Compound  Symmetry  Functional  Remark  Result
tetragonal AgMnF₆ (silver manganese fluoride)  I4/mmm  hybrid DFT (HSE06)  -  calculated smallest valence-to-conduction band separation at the same k-point 2.17 eV
C11H11NO4  P-1  hybrid DFT (HSE06)  -  calculated smallest valence-to-conduction band separation at the same k-point 3.01 eV; calculated band gap including spin-orbit coupling 2.99 eV
rhombohedral CaAl₂O(BO₃)₂  R-3c  hybrid DFT (HSE06)  -  calculated smallest valence-to-conduction band separation at the same k-point 6.59 eV; calculated band gap including spin-orbit coupling 6.59 eV
triclinic CdV₂(P₂O₇)₂  P-1  hybrid DFT (HSE06)  -  calculated smallest valence-to-conduction band separation at the same k-point 3.06 eV
orthorhombic CuCN₂  Cmcm  hybrid DFT (HSE06)  -  calculated smallest valence-to-conduction band separation at the same k-point 2.29 eV
O3-NaScO2  R-3m  hybrid DFT (HSE06)  -  calculated smallest valence-to-conduction band separation at the same k-point 6.54 eV; calculated band gap including spin-orbit coupling 5.82 eV
Rb2NaAlCl6  Fm-3m  hybrid DFT (HSE06)  -  calculated smallest valence-to-conduction band separation at the same k-point 5.71 eV; calculated band gap including spin-orbit coupling 5.69 eV
monoclinic Cs₃Sm₂DySe₆ (cesium samarium dysprosium selenide)  C2/m  hybrid DFT (HSE06)  4f levels left out  calculated smallest valence-to-conduction band separation at the same k-point 2.98 eV